Simulation summary

HSE06-D3(BJ)//r2SCAN+rVV10 with a CCSD(T) cluster correction gives the reaction Si2H5* + H* → SiH2* + SiH4(g) (elimination from an adsorbed fragment; the group's SiH3 leaves with the other site's H, and its Si atom bonds to that site) at neighbouring atoms of two dimers in one row (Ge-Si2H5 and Ge-H) on otherwise H-covered Ge(001) with a (2×1) reconstruction (2.56 nm² surface cell) (remark: not checked against measurements; a lower path may exist) an activation barrier of 2.63 eV and a reverse barrier (from the adsorbed products) of 1.74 eV.
rev-vdW-DF2//r2SCAN+rVV10 gives the reaction O-H* + O-SiH3* → (O)2SiH2* + H2 (later ligand exchange; following O-H* + SiH3(NiPr2) → O-SiH3* + HNiPr2; the grafted Si is bonded to one O of the surface) on Si(100)-(2×1), with one OH and one H on each dimer, and every OH on the same side of the row (1.18 nm² cell) (remark: r2SCAN+rVV10 missed its lab check on barriers; may be largely strain) an activation barrier of 1.54 eV and a reverse barrier (from the adsorbed products) of 2.19 eV.
HSE06-D3(BJ)//r2SCAN+rVV10 gives the reaction O-H* + SiH2(NMe2)2 → O-SiH2(NMe2)* + HNMe2 (first ligand exchange) on OH-terminated α-cristobalite SiO2(101) with 4.9 OH nm⁻² as single silanols (1.63 nm² supercell) (remark: r2SCAN+rVV10 missed its lab check on barriers; other bonds change too; the saddle may be that of another motion) an activation barrier (from an intermediate) of 0.58 eV, a transition-state energy (relative to the separated reactants) of -0.61 eV, a reverse barrier (from an intermediate) of 1.31 eV and an overall barrier (largest rise from any state to a later one, desorption included) of 1.00 eV.
rev-vdW-DF2 on r2SCAN+rVV10 geometries gives the reaction Si-C + HBr → Si-Br + H-C of one molecule with one Si-C bond in hydrogenated amorphous SiC with 42 atomic percent hydrogen (simulated as Si40C44H60) (for the bond with the lowest-lying transition state identified) (remark: barely checked against measurements; the glass is a bond-switching model; probably about 0.2 eV too low, to judge by coupled cluster on molecules; counts from a state in which the molecule or bond has already parted; the molecule is no longer intact at the start) an activation barrier (from the molecule's lowest state beside the bond) of 0.49 eV.
ωB97M-V//r2SCAN+rVV10 predicts that the ligand transfer F* + SiHCl(CH3)2 → Cl* + SiHF(CH3)2, which hands Cl to a top Si atom (originally bonded to 3 N and 1 F) on (0001) face of beta-Si3N4 bearing 6.0 fluorine atoms and 6.0 NH per square nanometer (1.50 nm² surface cell) (remark: r2SCAN+rVV10 missed its lab check on barriers) has an activation barrier (from the adsorbed state) of 2.25 eV, a transition-state energy (relative to the separated reactants) of 1.68 eV, a reverse barrier (from the adsorbed products) of 1.96 eV and an overall barrier (largest rise from any state to a later one, desorption included) of 2.25 eV.
HSE06-D3(BJ)//r2SCAN+rVV10 predicts that the reaction Sb(CH3)3(g) → Sb(CH3)2* + CH3* (dissociative adsorption; Sb(CH3)2 goes to the As atom and CH3 to the Ga atom) at two bonded surface atoms (bare Ga and bare As) on clean GaAs(110) (1.35 nm² cell) (remark: r2SCAN+rVV10 missed its lab check on barriers; a higher saddle may lie on the way) has an activation barrier (from the adsorbed state) of 1.95 eV, a transition-state energy (relative to the separated reactants) of 0.54 eV and a reverse barrier of 2.25 eV.
r2SCAN+rVV10 predicts that the reaction O-H* + InEt3 → O-InEt2* + C2H6 (first ligand exchange) on hydroxylated α-Al2O3(0001), with 15.3 bridging OH per nm² (1.37 nm² supercell) (remark: this method missed its lab check on barriers) has an activation barrier (from the adsorbed state) of 1.04 eV, a transition-state energy (relative to the separated reactants) of -0.39 eV, a reverse barrier (from the adsorbed products) of 1.76 eV and an overall barrier (largest rise from any state to a later one, desorption included) of 1.04 eV.
RPBE//r2SCAN+rVV10 predicts that the reaction InCH3(g) + H* → InH(CH3)* (insertion in a surface bond) at a surface N atom on AlN (000-1) surface, H-covered (H on 75% of the outermost-layer atoms, 1.00 nm² cell) (remark: not checked against measurements) has an activation barrier (from the adsorbed state) of 1.50 eV, a transition-state energy (relative to the separated reactants) of 1.13 eV and a reverse barrier of 1.13 eV.
rev-vdW-DF2//r2SCAN+rVV10 predicts that the etch step *TiCl2 + HF(g) → *TiCl2-F + H (on 1 O), where F is shared with Ti (HF splitting its H-F bond) on chlorinated (110) face of rutile-phase TiO2 carrying 2.6 terminally bound and 2.6 bridge-bonded chlorine atoms per nm² (site with four Ti–O bonds (1.83, 1.84, 1.96, 2.01 Å) and two Ti–Cl bonds (2.47, 2.50 Å) on one Ti in the starting structure, 1.15 nm² per cell) (remark: not checked against measurements; a higher saddle may lie on the way; includes the strain of a crowded layer; sensitive to the slab's thickness; the saddle covers only a later part of the step) has an activation barrier (from the adsorbed state) of 1.18 eV and a transition-state energy (relative to the separated reactants) of 0.38 eV.
rev-vdW-DF2//r2SCAN+rVV10 predicts that the etch step *InCl + HCl(g) → *InCl-Cl + H (on 1 P), where Cl is shared with In (HCl splitting its H-Cl bond; once the site has reacted with 1 HCl) on clean InP(110) (1.47 nm² surface cell) (remark: not checked against measurements; a higher saddle may lie on the way; the saddle covers only a later part of the step) has an activation barrier (from the start of the path) of 0.69 eV and a transition-state energy (relative to the separated reactants) of -0.65 eV.
r2SCAN+rVV10 predicts that the reaction WF5* → WF4* + F* (further dissociation; following WF6 → WF5* + F*; the grafted W is bonded to four Ta of the surface) on uncovered Ta(110) surface (1.23 nm² surface cell) (remark: not checked against measurements; its electronic state is in doubt; the starting surface has a lower form) has an activation barrier of 0.02 eV.
r2SCAN+rVV10 gives the reaction CCTBA → CO* + C11H10Co2O5* (dissociative adsorption) on uncovered Cu(111) surface (0.88 nm² surface cell) (remark: this method missed its lab check on barriers) an activation barrier (from the adsorbed state) of 0.22 eV, a transition-state energy (relative to the separated reactants) of -1.17 eV, a reverse barrier of 1.33 eV and an overall barrier (largest rise from any state to a later one) of 0.22 eV.
HSE06-D3(BJ)//r2SCAN+rVV10 gives the ligand transfer F* + AlCl(CH3)2 → Cl* + AlF(CH3)2, which hands Cl to a top Hf atom (originally bonded to 6 F) on amorphous-phase HfOF2 (1.39 nm² surface cell) (remark: r2SCAN+rVV10 missed its lab check on barriers; a lower path may exist; one site of one small amorphous model; the barrier may be largely the molecule's release from another site) an activation barrier (from the adsorbed state) of 1.05 eV, a transition-state energy (relative to the separated reactants) of -0.96 eV, a reverse barrier (from the adsorbed products) of 1.09 eV and an overall barrier (largest rise from any state to a later one, desorption included) of 2.07 eV.
r2SCAN+rVV10 predicts that the etch step *RuO + *Cl → RuOCl(g) (the Ru is an adatom, and takes Cl from the terrace) on Ru(10-10) at a terrace loading of 1.1 Cl/nm² (0.92 nm² surface cell) (remark: not checked against measurements; r2SCAN+rVV10's magnetism here may be an artefact; the saddle may be that of another motion) has an activation barrier of 0.44 eV and a reverse barrier (from the adsorbed products) of 0.48 eV.
r2SCAN+rVV10 gives the ligand transfer F* + TiCl4 → Cl* + TiFCl3, which hands Cl to a top Zr atom (originally bonded to 6 F) on amorphous-phase ZrF4 (1.39 nm² surface cell) (remark: this method missed its lab check on barriers; a higher saddle may lie on the way; one site of one small amorphous model) an activation barrier (from the adsorbed state) of 0.02 eV, a transition-state energy (relative to the separated reactants) of -0.56 eV, a reverse barrier (from the adsorbed products) of 0.08 eV and an overall barrier (largest rise from any state to a later one, desorption included) of 0.68 eV.
r2SCAN+rVV10 predicts that the reaction PH3(g) → PH2* + H* (dissociative adsorption) at the two atoms of one dimer (bare As and bare As) on clean AlAs(001) with the β form of the centred (4×4) reconstruction (block-centre dimer, cell 1.28 nm²) (remark: this method missed its lab check on barriers) has an activation barrier (from the adsorbed state) of 1.90 eV, a transition-state energy (relative to the separated reactants) of 1.65 eV and an overall barrier (largest rise from any state to a later one) of 1.90 eV.